{"compound": "MgCdZn2Se4", "space_group": "Pm", "method": "GGA-PBE", "hole effective mass (harmonic mean over directions) [m₀]": 0.314}
{"compound": "tetragonal AlN₃Sc₂", "space_group": "I4̄m2", "method": "GGA-PBEsol", "GH [GPa]": 53.21, "aggregate Young's modulus Y (VRH) [GPa]": 143.9, "elastic tensor component C11 [GPa]": 271.3, "elastic tensor component C12 [GPa]": 73.00, "elastic tensor component C13 [GPa]": 141.6}